Computed values

## monoclinic Ge6Si5Sn in Cm, No. 8
r²SCAN results
hole conductivity effective mass (directional harmonic mean): 0.145 m0

## trigonal MoNbS2Se2 in P3m1, No. 156
DFT-LDA results
average volume per atom: 19.1 Å³ per atom

## ReSSe, sheet
GGA-PBE results
electron work function: 4.39 eV

## trigonal AlGa2N6Sc3 in P3m1, No. 156
PET-MAD-S 1.6 (machine-learned potential) results
remark: without LO-TO splitting
highest Γ-point phonon frequency: 745 cm⁻¹